When the H interstitial (H_i) in zincblende indium phosphide [F-43m] (charge 0, spin 1/2, about C3v symmetry, nucleus: P with 4 In at 2.55 to 2.58 Å, 2.58 Å from the atom with the most spin, mean of 3 alike) is calculated with DD-PBE0 on HSE06 geometries (remark: this charge is never the stable one; the isotropic part lacks core polarization), the isotropic component of the phosphorus-31 hyperfine tensor is 162 MHz and the dipolar ³¹P hyperfine coupling T (A∥ = A_iso + 2T) is 18.8 MHz.
We ran DD-PBE0 on HSE06 geometries on a S–S defect pair (S_P–S_P) in 3C-gallium phosphide (charge +1, spin 1/2, about C2v symmetry, nucleus: P with 4 Ga at 2.35 to 2.36 Å, 9.75 Å from the atom with the most spin, mean of 2 alike) (remark: this charge is never the stable one; rough, as it's sensitive to the k-mesh; the isotropic part lacks core polarization) and found that its isotropic component of the phosphorus-31 hyperfine tensor is 38.2 MHz and its dipolar ³¹P hyperfine coupling T (A∥ = A_iso + 2T) is 1.02 MHz.
We ran hybrid DFT (HSE06) on As on N's site next to P on N's site in wurtzite GaN [P63mc] (charge +1, spin 1/2, about C1 symmetry, nucleus: P with 4 Ga at 2.23 to 2.28 Å, part of the defect, 3.0 Å from the atom with the most spin) (remark: the isotropic part lacks core polarization) and found that its isotropic component of the phosphorus-31 hyperfine tensor is 174 MHz and its dipolar ³¹P hyperfine coupling T (A∥ = A_iso + 2T) is 106 MHz.